CePdP (#194); HISS; magnetic moment: 0.34 μB per atom
SrCaCl4 (#129), 2 + 2 superlattice; TASK (remark: doubtful); hole mass (harmonic mean over directions): 1.080 m_e